Computed values

PET-OMat-S (machine-learned potential) gives a neutral iron vacancy in Fe$_3$CuSb$_{12}$ in R$\bar{3}$ (32-atom host supercell, chemical potentials taken from the elemental phases) an E$_{form}$ of 1.45 eV.
PET-OMat-S (machine-learned potential) gives a neutral Ge-on-Si antisite in Sc3Ni4Ge2Si2 in Immm (33-atom cell, from the pure elements) an E$_{form}$ of 0.44 eV.
SevenNet-l3i5 (machine-learned potential) gives a neutral scandium vacancy (site 3 of 3) in Sc$_5$NO$_5$ in C2/m (33-atom host supercell, chemical potentials taken from the elemental phases) an E$_{form}$ of 1.60 eV.
DFT (r2SCAN) predicts that neutral antisite hafnium on the titanium sublattice (next to 4 C and 2 N) in HfTi$_3$C$_2$N$_2$ in P4/mmm (32-atom host supercell, chemical potentials taken from the elemental phases) has an E$_{form}$ of -0.08 eV.
rVV10 predicts that a neutral tungsten vacancy (site 4 of 4) in ordered W$_{0.8}$Mo$_{0.2}$S$_2$ in R3m (45-atom host supercell, chemical potentials taken from the elemental phases) has an E$_{form}$ of 5.12 eV.
DFT (LDA) gives a neutral Se vacancy (site 6 of 6) in Pb5Sn2Se6Te in P1 (28-atom cell, from the pure elements) (remark: doubtful: it includes the strain energy of another functional's geometry) an E$_{form}$ of 2.36 eV.
DFT (r2SCAN) predicts that a neutral Mo vacancy (next to 2 Mo and 6 V) in V2Mo3 in R-3m (35-atom cell, Mo-rich) has an E$_{form}$ of 4.03 eV.
hybrid DFT (HSE06) predicts that neutral antisite scandium on the palladium sublattice in ScPdP in P31m (27-atom host supercell, chemical potentials taken from the elemental phases) (remark: doubtful: it includes the strain energy of another functional's geometry) has an E$_{form}$ of 1.35 eV.
r2SCAN+rVV10 gives a neutral Ni vacancy in RuNi4 in I4/m (30-atom cell, Ru-rich) an E$_{form}$ of 1.85 eV.
DFT (r2SCAN) predicts that a neutral gallium vacancy (4-fold site) in Sr$_2$Au$_3$Ga$_6$ in P31m (33-atom host supercell, chemical potentials taken from the elemental phases) has an E$_{form}$ of 1.16 eV.
hybrid DFT (HSE06) predicts that neutral antisite copper on the silicon sublattice (next to 2 Cu, 4 Hf, 1 Si and 2 Ti) in Hf$_2$TiCu$_4$Si$_4$ in C2/m (33-atom host supercell, chemical potentials taken from the elemental phases) (remark: doubtful: it includes the strain energy of another functional's geometry) has an E$_{form}$ of 1.05 eV.
DFT (r2SCAN) gives a neutral radium vacancy in RaSr$_2$F$_6$ in I4/mmm (36-atom host supercell, chemical potentials taken from the elemental phases) an E$_{form}$ of 13.99 eV.